First-principles data

compound, symmetry, case, theory, remark, lowest optical phonon frequency at Γ (imaginary shown as negative) [1/cm]
Cu2 F1 N1, No. 115, -, SevenNet-0 (machine-learned potential), -, -56.29
RuIr, P4/mmm, -, SevenNet-l3i5 (machine-learned potential), -, 111.4
fluorite-type PtIn2, -, -1% biaxial strain in the (001) plane, DFT-r2SCAN, -, 132.9
Fe3CoNi8, Pmmm, -, EAM (force field), -, 107.7
PbLa3As3S, P-6m2, -, DFT-PBEsol, -, -97.04
manganese orthosilicate (Mn2SiO4), No. 121, -, PET-OMat-S (machine-learned potential), not the ground state, 146.9
As1 Br1 Mg2, No. 166, -, MACE-MPA-0 (machine-learned potential), -, -40.84
ZrNb3O8, Pmmm, -, MACE-MPA-0 (machine-learned potential), -, 40.91